DFT results

Within r2SCAN, Bi3O12Yb4 in P1 is found to have an energy above hull (E_hull) of 14 meV per atom, a cohesive energy (E_coh) of 4.94 eV/atom, a mass per unit volume of 9.51 g/cc and a heat of formation with spin-orbit effects included of -2.303 eV/atom. Within r2SCAN, Cu3Sr3Zn2 in Cmcm is found to have an E_form of -0.1 eV/atom. Mg3Ag2In3 in R32 was studied in r2SCAN, where its σ_abs/V for a small spherical nanoparticle in water at λ = 400–700 nm equals 7.3 μm²/μm³ and its σ_abs/V for a small spherical nanoparticle in water at λ = 700–1350 nm equals 2.8 μm²/μm³. Within r2SCAN, AgBPt3 in R-3m is found to have a product of resistivity and electron mean free path along the least favourable axis of 13.5 ×10⁻¹⁶ Ω m². CuPd6Zn in P4/mmm was studied in r2SCAN, where its Im ε_inter at ħω = 0.5 eV equals 72, its Im ε_inter at ħω = 0.75 eV equals 40, its Im ε_inter at ħω = 1 eV equals 26, its Im ε_inter at ħω = 1.25 eV equals 25, its Im ε_inter at ħω = 1.5 eV equals 22 and its Im ε_inter at ħω = 2 eV equals 17. Within r2SCAN+U, Zn3Co2Al4O12 in C2/m is found to have a Bader partial charge averaged over Zn sites of 1.34 e, a Bader partial charge averaged over Co sites of 1.50 e, a Bader partial charge averaged over Al sites of 2.58 e and a Bader partial charge averaged over O sites of -1.45 e. NiOTi3 in Cmcm was studied in r2SCAN, where its unscreened intraband plasma energy equals 3.09 eV, its smallest eigenvalue of the unscreened plasma frequency tensor equals 2.76 eV, its energy of the lowest-lying plasmon equals 15.51 eV, its plasmonic quality factor −ε1/ε2 at 633 nm equals 0.13, its fraction of incident sunlight absorbed by an opaque specimen equals 43 % and its visible light transmittance of a 10 nm film equals 25 %. tin(II) iodide in P6_3mc was studied in r2SCAN + spin-orbit coupling, where its valence-band spin splitting equals 0.00 meV, its k-linear spin-splitting coefficient of the valence band equals 0.06 eV Å, its spin-splitting energy ΔE (CB) equals 0.00 meV and its spin-splitting coefficient αCB equals 0.06 eV Å. Ba3Sr3As4P2 in P-62m was studied in r2SCAN+rVV10, where its elastic constant C11 equals 70.1 GPa, its elastic constant C12 equals 32.7 GPa, its elastic constant C13 equals 26.4 GPa, its elastic constant C33 equals 68.6 GPa and its elastic constant C44 equals 24.7 GPa. PuRu2Si2 in I4/mmm was studied in r2SCAN, where its net magnetic moment μ equals 0.0 μB/atom. Rb2S2SeZr in Cmcm was studied in r2SCAN+rVV10 shifted to the HSE06 gap, where its long-wavelength limit of the optical refractive index n∞ equals 2.15, its electronic contribution to the dielectric constant equals 4.63, its index of refraction at 589 nm equals 2.32, its long-wavelength birefringence equals 0.145, its Δn at 589 nm equals 0.283 and its direct absorption onset at α = 1 μm⁻¹ equals 2.49 eV. Within r2SCAN+U+rVV10, NaHgMnCl6 in C2/c is found to have an E_form of -1.3 eV/atom. Within r2SCAN, Sr3Mg2Ga9 in Immm is found to have a theoretical band gap of 0.0 eV. Within r2SCAN shifted to the HSE06 gap, O2Sb2Se3Sr2 in C2/m is found to have a principal index of refraction at λ = 589 nm with vibration direction 6° from c of 2.36, a refractive index nearly perpendicular to (100) at a wavelength of 589 nm of 5.03 and a n (E ∥ b, λ = 589 nm) of 5.89. I3S24Sb in R3m was studied in r2SCAN+rVV10, where its elastic constant C11 equals 24.4 GPa, its elastic constant C12 equals 9.3 GPa, its elastic constant C13 equals 6.0 GPa, its elastic constant C33 equals 15.0 GPa, its elastic constant C44 equals 5.9 GPa and its elastic constant C14 equals 0.9 GPa. Within r2SCAN+rVV10, Ba4SbTe2 in I4_1/amd is found to have a magnitude of the Sb quadrupole coupling constant of 45.4 MHz, a maximum antimony nuclear quadrupole resonance (NQR) frequency of 13.6 MHz, an EFG Vzz (Te) of -3.81 ×10²¹ V/m² and an EFG asymmetry (Te) of 0.29.